DFT results

Calculations on KTaW2O9 (Cm) with r2SCAN meta-GGA yield an ε(0) of 38.3.
Calculations on NiSi3P4 (I-42m) with r²SCAN+rVV10 yield an ε(0) of 18.7.
Calculations on Mg(BF4)2 (P1) with r²SCAN+rVV10 yield an ε(0) of 4.0.
With r²SCAN+rVV10, we obtain for Na2TlBi (Fm-3m) an ε(0) of 221.1.